First-principles data

PBEsol gives a freestanding sheet of ReSeTe a density of states within about 0.2 eV of the Fermi level of 0.326 states/eV per atom. PW91 predicts that AgAl in #166 (-3% [11̄00] uniaxial strain, lateral dimensions fixed) has a density of states within about 0.2 eV of the Fermi level of 0.324 states/eV per atom. revPBE predicts that ordered Zr₀.₅Ti₀.₅N in #166 (under biaxial strain of +1.6% in the (0001) plane) has a density of states within about 0.2 eV of the Fermi level of 0.392 states/eV per atom. LDA gives GeScGaTe₄ in #160 (using the GeScSbTe₄ cell parameters) a density of states within about 0.2 eV of the Fermi level of 0.429 states/eV per atom. r²SCAN gives ordered Sn₀.₅Ge₀.₂₅Si₀.₂₅ in #160 a density of states within about 0.2 eV of the Fermi level of 0.143 states/eV per atom. PBEsol predicts that Li2ScTaS4 in P2/m has a density of states within about 0.2 eV of the Fermi level of 0.358 states/eV per atom. LDA predicts that indium bismuthide (InBi) in #129 has a density of states within about 0.2 eV of the Fermi level of 0.259 states/eV per atom and a mean Fermi velocity of 6.769 10⁵ m/s. PBEsol predicts that CsAgF₃ in #140 (under biaxial strain of +0.8% in the (001) plane) has a density of states within about 0.2 eV of the Fermi level of 0.221 states/eV per atom, an energy relative to the unstrained cell of 0.260 meV/atom and a mean in-plane stress, positive in tension of 0.386 GPa. rev-vdW-DF2 predicts that ZrSnTe in #129 (remark: doubtful) has a density of states within about 0.2 eV of the Fermi level of 0.209 states/eV per atom. r²SCAN predicts that Li₃Ag₃PAs in #156 (P = 20 GPa) has a density of states within about 0.2 eV of the Fermi level of 0.067 states/eV per atom. PBEsol predicts that AuCr2GaO4 in C2/m (-2% biaxial strain in the (001) plane) (remark: not the ground state) has a density of states within about 0.2 eV of the Fermi level of 0.178 states/eV per atom, a spin polarisation near the Fermi level of 18.87 %, a largest spin moment on one atom of 2.263 μB, an energy relative to the unstrained cell of 8.673 meV/atom and a mean in-plane stress, positive in tension of -6.359 GPa. LDA gives Au₂Cl₃ in #167 (using the Li₂Cl₃ cell parameters) a density of states within about 0.2 eV of the Fermi level of 0.694 states/eV per atom. PBEsol gives TaNbMo2P4 in Amm2 (+3% biaxial strain in the (001) plane, other dimensions held) a density of states within about 0.2 eV of the Fermi level of 0.510 states/eV per atom. PBE predicts that Fe6Co in C2/m (+1.6% biaxial strain in the (001) plane, other dimensions held) has a density of states within about 0.2 eV of the Fermi level of 0.687 states/eV per atom, a spin polarisation near the Fermi level of 11.94 %, a largest spin moment on one atom of 2.526 μB, an energy relative to the unstrained cell of 6.677 meV/atom and a mean in-plane stress, positive in tension of 6.287 GPa. PBE gives Re₂AgZn in #123 a density of states within about 0.2 eV of the Fermi level of 0.809 states/eV per atom and a mean Fermi velocity of 5.165 10⁵ m/s. LDA predicts that CdSnSe₂ in #187 (P = 1.5 GPa) has a density of states within about 0.2 eV of the Fermi level of 0.288 states/eV per atom. LDA gives CaCuOS in #47 (remark: doubtful) a density of states within about 0.2 eV of the Fermi level of 0.257 states/eV per atom. r²SCAN predicts that Ag₃CuNi₂Sn₂ in #6 (remark: doubtful: the average over energy may be far from the value at the Fermi level itself, and can even change the other way) has a density of states within about 0.2 eV of the Fermi level of 0.413 states/eV per atom. PBE gives rutile tungsten dioxide (under biaxial strain of -3% in the (110) plane) a density of states within about 0.2 eV of the Fermi level of 0.209 states/eV per atom. PBEsol gives Mn2NiAgSb2 in R3m a density of states within about 0.2 eV of the Fermi level of 0.307 states/eV per atom, a spin polarisation near the Fermi level of 17.89 % and a largest spin moment on one atom of 3.867 μB. LDA predicts that ScCu₂ in #139 (under biaxial strain of +1.6% in the (001) plane) has a density of states within about 0.2 eV of the Fermi level of 0.368 states/eV per atom, a mean Fermi velocity of 5.190 10⁵ m/s, an energy relative to the unstrained cell of 4.190 meV/atom and a mean in-plane stress, positive in tension of 2.938 GPa. PBE predicts that TaWN₂ in #44 (under biaxial strain of +1.5% in the (001) plane) has a density of states within about 0.2 eV of the Fermi level of 0.367 states/eV per atom, a mean Fermi velocity of 5.219 10⁵ m/s, an energy relative to the unstrained cell of 10.98 meV/atom and a mean in-plane stress, positive in tension of 10.85 GPa. LDA gives tin telluride (SnTe) in #225 (using the GeTe cell parameters) (remark: doubtful) a density of states within about 0.2 eV of the Fermi level of 0.126 states/eV per atom. PBEsol gives HfCoNi₂Si₄ in #6 (P = 5 GPa) a density of states within about 0.2 eV of the Fermi level of 0.442 states/eV per atom.